Simulation summary

Compound	Symmetry	Case	Method	Remark	Result
monoclinic HfO2	P21/c	V_O-F_O, O sites: CN = 4 to Hf, d_avg = 2.20 Å, and CN = 3 to Hf, d_avg = 2.08 Å, M = 0 μB (q = +1), 1 μB (q = 0)	HISS	the host also self-traps holes; such values missed their lab check	vertical luminescence energy for valence-band hole capture, initial defect charge 0 4.79 eV; vertical optical transition energy for hole ionization at q = +1 6.56 eV
alpha-quartz SiO2	P3221	interstitial Pt, net spin 1 μB at charge +1 and 0 μB at charge 0	HISS	such values missed their lab check	vertical optical emission energy, conduction band to defect, charge +1 before capture 2.84 eV; vertical electron photoionization energy of the defect in charge state 0 6.32 eV; vertical luminescence energy for valence-band hole capture, initial defect charge 0 2.65 eV; vertical optical transition energy for hole ionization at q = +1 6.13 eV
ordered Hf0.5Zr0.5O2	Pc	Pt_Hf center, μ_tot(q = -1) = 1 μB, μ_tot(q = -2) = 0 μB, q = -2 in a metastable atomic configuration	DD-r2SCAN	the host also self-traps holes; such values missed their lab check	vertical luminescence energy for valence-band hole capture, initial defect charge -2 2.05 eV; vertical optical transition energy for hole ionization at q = -1 5.00 eV
β-Ga2O3	C2/m	W on Ga's site, on the Ga site with 6 O neighbours at a mean 2.00 Å, net spin 0 μB at charge +3 and 1 μB at charge +2	DFT (r2SCAN)	such energies were too low in their lab check	vertical optical emission energy, conduction band to defect, charge +3 before capture 0.73 eV; vertical electron photoionization energy of the defect in charge state +2 2.77 eV
4H-SiC	P63mc	Ir_i center, spin-polarized, total moment 0 μB at charge state +1 and 1 μB at charge state 0	DD-r2SCAN	such values missed their lab check	vertical optical emission energy, conduction band to defect, charge +1 before capture 1.08 eV; vertical electron photoionization energy of the defect in charge state 0 2.40 eV; vertical luminescence energy for valence-band hole capture, initial defect charge 0 1.10 eV; vertical optical transition energy for hole ionization at q = +1 2.42 eV
beta-Si3N4	P63/m	Rh_i center, spin-polarized, total moment 1 μB at charge state 0 and 0 μB at charge state -1	hybrid DFT (HSE06)	such energies were too low in their lab check	vertical optical emission energy, conduction band to defect, charge 0 before capture 0.67 eV; vertical electron photoionization energy of the defect in charge state -1 2.95 eV; vertical luminescence energy for valence-band hole capture, initial defect charge -1 2.82 eV; vertical optical transition energy for hole ionization at q = 0 5.09 eV
zinc-blende SiGe	F-43m	interstitial Fe, an ordered alloy, net spin 3 μB at charge +1 and 2 μB at charge 0	HISS	such values missed their lab check	vertical optical emission energy, conduction band to defect, charge +1 before capture 0.10 eV; vertical electron photoionization energy of the defect in charge state 0 0.39 eV; vertical luminescence energy for valence-band hole capture, initial defect charge 0 0.96 eV; vertical optical transition energy for hole ionization at q = +1 1.25 eV
alpha-Al2O3	-	Ru_i center, μ_tot(q = +3) = 1 μB, μ_tot(q = +2) = 0 μB, q = +2 in a metastable atomic configuration	DD-r2SCAN	such values missed their lab check	vertical optical emission energy, conduction band to defect, charge +3 before capture 5.63 eV; vertical electron photoionization energy of the defect in charge state +2 7.91 eV; vertical luminescence energy for valence-band hole capture, initial defect charge +2 2.24 eV; vertical optical transition energy for hole ionization at q = +3 4.52 eV
wurtzite GaN	P63mc	interstitial Ni, net spin 1 μB at charge +1 and 0 μB at charge 0	hybrid DFT (HSE06)	such energies were too low in their lab check	vertical optical emission energy, conduction band to defect, charge +1 before capture 0.08 eV; vertical electron photoionization energy of the defect in charge state 0 1.72 eV; vertical luminescence energy for valence-band hole capture, initial defect charge 0 1.49 eV; vertical optical transition energy for hole ionization at q = +1 3.14 eV
monoclinic ZrO2	P21/c	V_O center, 4-fold Zr-coordinated O site, mean distance 2.21 Å, total magnetic moment 1 μB for q = +1 and 0 μB for q = 0, metastable configuration for q = +1	DFT (r2SCAN)	the host also self-traps holes; such energies were too low in their lab check	vertical luminescence energy for valence-band hole capture, initial defect charge 0 2.10 eV; vertical optical transition energy for hole ionization at q = +1 3.74 eV
diamond cubic Si	Fd-3m	interstitial Be, net spin 0 μB at charge +2 and 1 μB at charge +1	DD-r2SCAN	such values missed their lab check	vertical optical emission energy, conduction band to defect, charge +2 before capture 0.78 eV; vertical electron photoionization energy of the defect in charge state +1 0.93 eV; vertical luminescence energy for valence-band hole capture, initial defect charge +1 0.22 eV; vertical optical transition energy for hole ionization at q = +2 0.37 eV
gallium arsenide GaAs	-	V_Ga center, spin-polarized, total moment 3 μB at charge state 0 and 2 μB at charge state -1	HISS	the spin is unsure; such values missed their lab check	vertical optical emission energy, conduction band to defect, charge 0 before capture 0.96 eV; vertical electron photoionization energy of the defect in charge state -1 1.57 eV; vertical luminescence energy for valence-band hole capture, initial defect charge -1 0.15 eV; vertical optical transition energy for hole ionization at q = 0 0.76 eV
zinc oxide ZnO	-	V_Zn center, spin-polarized, total moment 1 μB at charge state -1 and 0 μB at charge state -2	hybrid DFT (HSE06)	such energies were too low in their lab check	vertical optical emission energy, conduction band to defect, charge -1 before capture 0.58 eV; vertical electron photoionization energy of the defect in charge state -2 1.98 eV; vertical luminescence energy for valence-band hole capture, initial defect charge -2 0.57 eV; vertical optical transition energy for hole ionization at q = -1 1.96 eV